Simulation summary

| Crystal | Symmetry | System | Theory | Density of states within about 0.2 eV of the Fermi level [states/eV per atom] |
|---|---|---|---|---|
| LiMoC2 | #166 | (11-20) slab, 7.7 Å thick film | DFT-r2SCAN | 0.210 |
| Zr3CN | #148 | (0001) slab, 15.8 Å thick film | DFT-PBEsol | 0.688 |